Computed values

Compound	Case	Functional	Remark	log10[k(300 °C)/s⁻¹], starting from the adsorbed state	log10[k(400 °C)/s⁻¹], starting from the adsorbed state
α-cristobalite SiO2(101) with 4.9 single silanols per nm²	reaction O-Mn(EtCp)* + H2O → O-Mn(OH)* + EtCpH (co-reactant's ligand exchange; following O-H* + Mn(EtCp)2 → O-Mn(EtCp)* + EtCpH; the grafted Mn is bonded to one O and one OH of the surface), 1.63 nm² cell	transition-state theory on ωB97M-V//r2SCAN+rVV10	r2SCAN+rVV10 missed its lab check on barriers; the products lie above the transition state	5.1	6.2